Calculated properties

We ran HSE06 + spin-orbit coupling on a substitutional boron dopant at the amorphous-Ti₀.₅₀Si₀.₅₀-on-Si contact (wide sample 4, atomic layer 1, Si site 5, neighbouring atoms: 3 Ti and 2 Si) and found that its segregation energy from the bulk is 0.25 eV and its shift of the electron barrier is 0.045 eV.
We ran HSE06 (VASP, unrelaxed) on a substitutional aluminum dopant at the amorphous-Ti₀.₅₀Si₀.₅₀-on-Si contact (wide sample 9, atomic layer 1, Si site 5, neighbouring atoms: 2 Ti and 3 Si) and found that its segregation energy from the bulk is -1.28 eV and its shift of the electron barrier is 0.099 eV.
We ran r2SCAN (VASP, relaxed) on interstitial Sb in the amorphous film of an a-Ti₀.₅₀Si₀.₅₀/Si contact (site 2, 3 Ti and 6 Si neighbors, wide sample 7) and found that its segregation energy from the bulk is -0.48 eV, its shift of the electron barrier is 0.051 eV and its volume added by the dopant is 22.9 Å³.
We ran r2SCAN (VASP, relaxed, k points: 4) on phosphorus replacing silicon at site 1 (surrounded by 1 Ti and 4 Si) in atomic plane 2 of sample 7 of an amorphous Ti₀.₅₀Si₀.₅₀ contact on silicon and found that its segregation energy from the bulk is -0.41 eV, its shift of the electron barrier is -0.160 eV and its volume added by the dopant is -3.27 Å³.
We ran HSE06 + spin-orbit coupling on the P-for-Ge substitution on the amorphous side of the Ti₀.₅₀(Si,Ge)0.50/Si₀.₅Ge₀.₅ junction (sample 13, site 3, local environment: 5 Ti, 1 Ge, 1 Si) and found that its segregation energy from the bulk is -1.45 eV and its shift of the electron barrier is -0.053 eV.
When sample 1 of Si₀.₅Ge₀.₅ contacted by amorphous Ti₀.₆₂(Si,Ge)0.38 with the Si atom at site 2 of plane 3 (adjacent to 2 Ge and 2 Si) replaced by B is calculated with HSE06 + spin-orbit coupling, the segregation energy from the bulk is -0.45 eV and the shift of the electron barrier is 0.507 eV.
We ran HSE06 + spin-orbit coupling on the As impurity occupying Si site 3 in atomic plane 2 of an amorphous Ti₀.₆₂(Si,Ge)0.38 contact to Si₀.₅Ge₀.₅ (sample 2, neighbouring atoms: 1 Ti, 2 Ge and 2 Si) and found that its segregation energy from the bulk is -0.99 eV and its shift of the electron barrier is -0.099 eV.